Calculated properties

compound & method & remark & harmonic free energy of adsorption at 10 Pa (200 °C) [eV] & harmonic free energy of adsorption at 10 Pa (300 °C) [eV] & harmonic free energy of adsorption at 10 Pa (400 °C) [eV] \\
\hline
HCN adsorbed on Al/Cu-terminated θ-CuAl2(101) & rev-vdW-DF2 & this method missed its lab check on binding energies & -0.24 & 0.02 & 0.27 \\
Rh(CH2CHCHCH2)Cp adsorbed on Rh(100) & RPBE//rev-vdW-DF2 & the same calculation in rev-vdW-DF2 missed its lab check on binding energies; an adsorbate's ring lies on the surface, and has nearly left its metal & 0.01 & 0.30 & 0.59 \\